DFT results

Crystal; Case; Functional; Remark; Surface energy [J/m²]
(11-20) surface of wurtzite (P63mc) GaN; at a water chemical potential of -1.0 eV relative to the isolated molecule at 0 K, lowest termination found; r2SCAN+rVV10; this method missed its lab check; 0.50